Simulation summary

A substitutional K impurity at the C site in 4H-SiC (Wyckoff 2b site with 4 Si neighbours, mean distance 1.88 Å, under the most favourable growth conditions, Δμ_K = -0.28 eV and Δμ_C = -0.59 eV relative to the elemental phases) was studied in r2SCAN with HSE06 band edges (remark: a lower state may be missing; not converged with the cell's size; not checked against measurements), where its formation energy with Fermi level at valence band top (charge +2) equals 8.30 eV, its formation energy with Fermi level at valence band top (charge +1) equals 9.74 eV, its formation energy with Fermi level at valence band top (charge -1) equals 14.63 eV and its formation energy with Fermi level in mid gap equals 11.31 eV.
An Au interstitial defect in diamond (C) (best-case growth conditions for incorporation, μ_Au = 0 eV with the elemental standard state as zero) was studied in r2SCAN with HSE06 band edges (remark: a lower state may be missing; not converged with the cell's size; an unsure finite-size correction; the guest may have taken a host atom's site; not checked against measurements), where its formation energy with Fermi level at valence band top (charge +2) equals 20.49 eV.
Within r2SCAN+rVV10 with HSE06 band edges, a substitutional Si impurity at the Al site in In3AlAs4 [P-43m] (chemically ordered alloy, growth conditions giving the lowest formation energy, Δμ(Si) = -0.14 eV, Δμ(Al) = -1.13 eV with respect to elemental Si and Al) (remark: not checked against measurements) is found to have a formation energy with Fermi level at valence band top (charge +1) of -0.39 eV and a formation energy with Fermi level in mid gap of 0.13 eV.
A substitutional Rh impurity at the Zr site in ZrO2 [P4_2/nmc] (under the most favourable growth conditions for the dopant, Δμ_Rh = -0.32 eV and Δμ_Zr = -8.6 eV relative to the elemental phases) was studied in r2SCAN with HSE06 band edges (remark: not checked against measurements), where its formation energy with Fermi level at valence band top (charge +6) equals -5.87 eV, its formation energy with Fermi level at valence band top (charge +5) equals -4.70 eV, its formation energy with Fermi level at valence band top (charge +4) equals -3.80 eV, its formation energy with Fermi level at valence band top (charge +3) equals -2.67 eV, its formation energy with Fermi level at valence band top (charge +2) equals -1.28 eV and its formation energy with Fermi level at valence band top (charge +1) equals 0.13 eV.
An As interstitial defect in beta-Ga2O3 [C2/m] (μ_i = μ_i(pure element) for every species) was studied in HSE06 (remark: a lower state may be missing; an unsure finite-size correction; not checked against measurements), where its formation energy with Fermi level at valence band top (charge +5) equals -7.22 eV.
A substitutional Si impurity at the N site in GaN (under the most favourable growth conditions for the dopant, Δμ_Si = -1.24 eV and Δμ_N = -1.3 eV relative to the elemental phases) was studied in r2SCAN with HSE06 band edges (remark: not checked against measurements), where its formation energy with Fermi level at valence band top (charge +2) equals 4.03 eV, its formation energy with Fermi level at valence band top (charge +1) equals 4.76 eV, its formation energy with Fermi level at valence band top (charge 0) equals 6.03 eV, its formation energy with Fermi level at valence band top (charge -1) equals 7.86 eV and its formation energy with Fermi level in mid gap equals 6.03 eV.
A H interstitial defect in 2H-WS2 (best-case growth conditions for incorporation, μ_H = -0.71 eV with the elemental standard state as zero) was studied in r2SCAN+rVV10 with HSE06 band edges (remark: not checked against measurements), where its formation energy with Fermi level at valence band top (charge +1) equals 1.57 eV, its formation energy with Fermi level at valence band top (charge 0) equals 2.56 eV, its formation energy with Fermi level at valence band top (charge -1) equals 3.74 eV and its formation energy with Fermi level in mid gap equals 2.36 eV.
Within r2SCAN with HSE06 band edges + a polaron self-interaction correction, a substitutional Cl impurity at the O site in B-Nb2O5 (occupying the 8f lattice site, whose first shell has 2 niobium atoms at 1.94 Å on average, under growth best suited to forming it, with element-referenced chemical potentials of -1.6 eV (chlorine) and -3.19 eV (oxygen)) (remark: not converged with the cell's size; not checked against measurements) is found to have a formation energy with Fermi level at valence band top (charge 0) of 1.50 eV.
Within r2SCAN with HSE06 band edges + a polaron self-interaction correction, K on Hf's site in HfO2 [Pca21] (in the growth that favours it most, with chemical potentials relative to the elements of -2.26 eV for K and -9.15 eV for Hf) (remark: not converged with the cell's size; not checked against measurements) is found to have a formation energy with Fermi level at valence band top (charge -2) of 8.45 eV.
A substitutional Sb impurity at the Zn site in ordered inverse spinel Zn2SnO4 [P4_122] (4c Wyckoff site, 4-fold coordinated by oxygen at 1.99 Å on average, optimal growth conditions for incorporation, antimony and zinc chemical potentials of 0 and -0.92 eV relative to the pure elements) was studied in r2SCAN with HSE06 band edges (remark: not checked against measurements), where its formation energy with Fermi level at valence band top (charge +2) equals -3.05 eV and its formation energy with Fermi level at valence band top (charge +1) equals -1.29 eV.
A substitutional Sb impurity at the B site in BN [F-43m] (under the most favourable growth conditions for the dopant, Δμ_Sb = 0 eV and Δμ_B = -1.6 eV relative to the elemental phases) was studied in r2SCAN with HSE06 band edges (remark: not converged with the cell's size; an unsure finite-size correction; not checked against measurements), where its formation energy with Fermi level at valence band top (charge +2) equals 6.43 eV and its formation energy with Fermi level in mid gap equals 12.22 eV.
A substitutional Si impurity at the B site in Al7BN8 [Cm] (chemically ordered alloy, growth conditions giving the lowest formation energy, Δμ(Si) = 0 eV, Δμ(B) = -0.51 eV with respect to elemental Si and B) was studied in r2SCAN with HSE06 band edges (remark: the host itself is unstable; the chemical potentials are unsure; not checked against measurements), where its formation energy with Fermi level at valence band top (charge +1) equals -5.04 eV and its formation energy with Fermi level in mid gap equals -2.50 eV.
Gd on Sn's site in rutile SnO2 [P42/mnm] (in the growth that favours it most, with chemical potentials relative to the elements of -8.25 eV for Gd and -3.41 eV for Sn) was studied in r2SCAN with HSE06 band edges (remark: the guest's 4f shell is frozen; not checked against measurements), where its formation energy with Fermi level at valence band top (charge +1) equals 3.46 eV, its formation energy with Fermi level at valence band top (charge -1) equals 4.18 eV and its formation energy with Fermi level in mid gap equals 2.75 eV.
Within r2SCAN+rVV10 with HSE06 band edges + a hydrogenic model with r2SCAN's band mass, a substitutional B impurity at the S site in molybdenite (MoS2) [P6_3/mmc] (under the most favourable growth conditions for the dopant, Δμ_B = -0.2 eV and Δμ_S = -1 eV relative to the elemental phases) (remark: not checked against measurements) is found to have a formation energy with Fermi level at valence band top (charge 0) of 3.38 eV.
A substitutional Co impurity at the Ge site in GeSi3 [P-4m2] (chemically ordered alloy, growth conditions giving the lowest formation energy, Δμ(Co) = -1.23 eV, Δμ(Ge) = 0 eV with respect to elemental Co and Ge) was studied in r2SCAN with HSE06 band edges (remark: not checked against measurements), where its formation energy with Fermi level at valence band top (charge +1) equals 2.85 eV, its formation energy with Fermi level at valence band top (charge 0) equals 3.06 eV, its formation energy with Fermi level at valence band top (charge -1) equals 3.73 eV, its formation energy with Fermi level at valence band top (charge -2) equals 4.99 eV and its formation energy with Fermi level in mid gap equals 3.06 eV.
Within r2SCAN with HSE06 band edges, a substitutional Zr impurity at the In site in InAl7N8 [Cm] (ordered alloy, chemical potentials vs. elemental references: -3.96 eV (Zr), 0 eV (In)) (remark: not checked against measurements) is found to have a formation energy with Fermi level at valence band top (charge +1) of -1.52 eV and a formation energy with Fermi level in mid gap of 0.75 eV.